Computed values

Task: estimate the HSE06 (relaxed in HSE06) result for the molecular O2 interstitial defect in a-InGaZnO4 cooled at a rate of 3 K ps⁻¹ (at a site beside a void where it rests at charge 0 as a triplet O2 molecule, with O bonded to Zn at 2.43 Å, and O bonded to no metal) (remark: a learned potential made the glass; not checked against measurements, and a related check on crystals missed; one site in one model).
Answer: (-1/-2) double acceptor level below the conduction band 0.61 eV